Task: estimate the r2SCAN+rVV10//rev-vdW-DF2 result for the dissociation of adsorbed CH3CH2OH into CH3CH2O* and H* on Rh(111) bearing 1.3 hexafluoroacetylacetonate per nm² (1.57 nm² cell, hfac: hexafluoroacetylacetonate) (remark: the same calculation in rev-vdW-DF2 missed its lab check on clean surfaces' barriers; any barrier to entering the layer is left out; the slab's lower magnetic state isn't used).
Answer: TS energy vs. gas-phase reactant -0.25 eV

Task: estimate the rev-vdW-DF2 result for the reaction Ru(cymene)(chd)* → Ru(chd)* + cymene* on Ru(0001) precovered with 5.7 NH per nm² (1.59 nm² cell, chd: 1,3-cyclohexadiene, cymene: p-cymene) (remark: this method missed its lab check on clean surfaces' barriers; the path may rise further; any barrier to entering the layer is left out; only an estimate, as no saddle converged).
Answer: TS energy vs. gas-phase reactant -0.04 eV

Task: estimate the rev-vdW-DF2 result for the reaction HCOOH* → HCO* + OH* on Ir(111) precovered with 1.9 (Cp) per nm² (1.61 nm² cell) (remark: this method missed its lab check on clean surfaces' barriers; the layer has a lower arrangement that the search missed; any barrier to entering the layer is left out).
Answer: TS energy vs. gas-phase reactant -0.31 eV

Q: What does rev-vdW-DF2 give for the dissociation of adsorbed CH3CH2I into adsorbed CH3CHI and H on Mo(110) at an EtCp precoverage of 2.3 nm⁻² (in-plane cell area 1.75 nm²) (remark: this method missed its lab check on clean surfaces' barriers; any barrier to entering the layer is left out; a reactant or product has no intact minimum; further bonds break past the saddle)?
A: The TS energy vs. gas-phase reactant is 0.26 eV.